DFT results

At the r2SCAN+D3(BJ)-ATM+SOC level, HfPdCuIn in F-43m, cubic shows an electronic DOS in a window of about ±0.2 eV centered on the Fermi energy of 0.361 states/eV per atom and a mean Fermi speed of 5.413 10⁵ m/s.
According to BEEF-vdW, TaTiRu4Rh2 in P4/mmm, tetragonal has an electronic DOS in a window of about ±0.2 eV centered on the Fermi energy of 1.133 states/eV per atom.
At the DFT (PBEsol) level, Nb2CSi in Pmm2, orthorhombic (in the W2CSi lattice) shows an electronic DOS in a window of about ±0.2 eV centered on the Fermi energy of 0.692 states/eV per atom, a mean Fermi speed of 3.053 10⁵ m/s, an unscreened plasma energy averaged over polarisation directions of 4.282 eV and a direction-averaged ρλ of 10.51 10⁻¹⁶ Ω m².
At the DFT (r2SCAN) level, Sr4ZnAl in P4/mmm (remark: doubtful) shows an electronic DOS in a window of about ±0.2 eV centered on the Fermi energy of 0.749 states/eV per atom.